Calculated properties

pristine Rh(111), surface Rh atom (bonded to 9 Rh, and to Sn of the adsorbate; level with the adsorbate-free surface's top heavy atom) beside reacted Sn(NMe2)4 (split into C6H18N3Sn (on Rh) and C2H6N (on Rh)), coverage 1.01 per nm² | r²SCAN on r²SCAN+rVV10 geometries (remark: other products may be lower) | Bader charge of Rh (ground state) -0.24 e | Bader charge of Rh (with the core hole, counting its charge) -0.32 e